Simulation summary

Crystal & Case & Method & Remark & Vertical absorption energy for exciting an electron from the defect at charge -2 to the conduction band [eV] \\
\hline
monoclinic Ga$_2$O$_3$ & S-for-O substitution adjacent to a Ga vacancy defect, mean bond lengths 1.84 Å to the 4 O neighbours of the Ga site and 1.91 Å to the 3 Ga neighbours of the O site, net magnetization 0 μB at charge -1 and 1 μB at charge -2, metastable configuration of charge -1 & r2SCAN meta-GGA & the same atoms are lower as another defect; a lower electronic state was found; one charge is never the lowest (negative U); such energies were too low in their lab check & 2.84 \\